Simulation summary

crystal; system; theory; remark; pK_a at 25 °C
dissociation of aqueous [Mn(SO₄)(H₂O)₅] into H⁺ and [Mn(SO₄)(OH)(H₂O)₄]⁻; ligand, in any protonation state: sulfate; PBE0-D3(BJ)/SMD//B3LYP-D4 with 12 explicit outer waters; "the same calculation in ωB97M-V/SMD missed its lab check; the method's mean absolute error on like measurements is 2.2 log units"; 10.7